We ran r2SCAN on ordered In$_{0.625}$Al$_{0.375}$P [R3m, no. 160] and found that its lowest optical phonon at the zone centre (negative if imaginary) is 32.39 cm⁻¹, its mean lattice thermal conductivity at 300 K is 27.98 W/(m K), its lattice thermal conductivity across the c axis at 300 K is 33.45 W/(m K), its lattice thermal conductivity along the c axis at 300 K is 17.06 W/(m K) and its mean lattice thermal conductivity at 300 K with a single isotope of each element is 28.09 W/(m K).

We ran LDA on Y$_2$CuZnAs$_2$O$_2$ [P$\bar{4}$m2, no. 115] (+2.4% (110) biaxial strain, out-of-plane dimension fixed) and found that its calculated band gap is 0.00 eV.

We ran mBEEF on PtAl$_4$Ga [P4/mmm, no. 123] and found that its density of states within about 0.2 eV of the Fermi level is 0.254 states/eV per atom.

When MnNi$_5$ [P4/mmm, no. 123] is calculated with r2SCAN (remark: not the ground state; without LO-TO splitting), the top optical phonon is 291 cm⁻¹.

We ran LDA on Sn$_2$Sc$_2$Se$_5$ [P$\bar{3}$m1, no. 164] (remark: without LO-TO splitting) and found that its top optical phonon is 268 cm⁻¹.

We ran optB88-vdW on CoCuAl$_2$ [Pmc2$_1$, no. 26] and found that its energy of formation is -0.33 eV per atom.

We ran PBEsol on BaAuAl6 [P4/mmm] and found that its bulk modulus is 73 GPa.

When Ca$_3$Al$_2$GaSi$_2$TaO$_{14}$ [C2, no. 5] is calculated with LDA (remark: doubtful), the hole mass (harmonic mean over directions) is 3.247 m_e.

When Ta$_3$In [P4/mmm, no. 123] is calculated with MS2, the density of states within about 0.2 eV of the Fermi level is 0.543 states/eV per atom and the mean Fermi velocity is 3.697 10⁵ m/s.

We ran PET-OMat-S (machine-learned potential) on Hf$_2$ZrTi$_3$N$_6$ [C2/m, no. 12] (pressure: 9 GPa) and found that its volume is 10.4 Å³ per atom.

When ScZr$_3$ [P$\bar{6}$m2, no. 187] is calculated with r2SCAN, the resistivity at 300 K is 79.5 μΩ cm.

When Ba$_2$SrCl$_6$ [P$\bar{6}$2m, no. 189] is calculated with B3LYP, the calculated band gap is 6.11 eV.

As measured, TaB2 (hexagonal, P6/mmm) has a formation enthalpy of -52 kcal/mol, or -0.752 eV/atom. When tantalum diboride [R$\bar{3}$m, no. 166] is calculated with HSE06, the energy of formation is -0.36 eV per atom.

We ran SG4 on Zr$_2$AgAl [Cmmm, no. 65] and found that its volume is 18.9 Å³ per atom.

We ran PBEsol on ordered InTe$_{0.5}$Se$_{0.5}$ [P4mm, no. 99] and found that its energy of formation is -0.34 eV per atom.

We ran SevenNet-l3i5 (machine-learned potential) on Zr$_6$CuGa [Pm$\bar{3}$, no. 200] and found that its volume is 20.4 Å³ per atom.